DFT results

| Compound | Space group | Case | Method | Remark | Result |
|---|---|---|---|---|---|
| aluminum nitride (AlN) | - | pair made of a C dopant on a N site and a Mg dopant on an Al site (C_N–Mg_Al), charge-state-specific ground-state geometry | r2SCAN | not checked against measurements | relaxation volume (charge -1, Fermi level at the valence band top) 8.6 Å³; relaxation volume (charge -1, Fermi level at the conduction band bottom) 1.8 Å³; slope of the formation energy with tensile biaxial strain in the (001) plane (charge -1, Fermi level at the valence band top) -357 meV/%; slope of the formation energy with tensile strain under uniaxial stress along [100] (charge -1, Fermi level at the valence band top) -127 meV/% |
| zirconium carbide (ZrC) | Fm-3m, no. 225 | Pd impurity, element-rich limits at μi = μi(pure element) or where a vacancy formation energy reaches zero, other compounds neglected | optB86b-vdW on r2SCAN geometries | the same calculation in r2SCAN missed its lab check | equilibrium activation energy of diffusion by C vacancies, from its most stable site (Zr-rich) 3.01 eV; equilibrium activation energy of diffusion by C vacancies, from its most stable site (C-rich) 4.28 eV |
| amorphous InGaZnO4 quenched at 270 K/ps | - | 15 O atoms (those within 4 Å of the defect) at an O vacancy holding one H (charge -1; as H on metal; the missing O was bonded to 1 In, 1 Ga and 2 Zn; nearest metals Ga at 1.7 Å, Zn at 1.9 Å, In at 2.1 Å, Zn at 2.2 Å and Zn at 3.4 Å) | r2SCAN | not checked against measurements; a learned potential made the glass; metals trap two of the electrons, and in HSE06 such forms are almost never as stable as charge +1; without the cell's charged background, about 0.2 eV higher per unit of positive charge | mean initial-state O 1s binding-energy shift (relative to the same atoms without the defect) -0.09 eV |
| pristine Si0.5Ge0.5(100) with buckled dimers in a p(2×2) arrangement | - | O atom (bonded to O, and to Ge of the surface) of intact adsorbed O3, 0.82 nm⁻² coverage | PBEsol ΔSCF on r2SCAN+rVV10 geometries | one random arrangement of the alloy; at best metastable, as a reacted form is lower; less sure, as electrons probably drifted into a level that the hole pulls down | core-level O 1s binding energy (from the vacuum level of the adsorbate-free surface, calibrated to one measured line) 536.76 eV |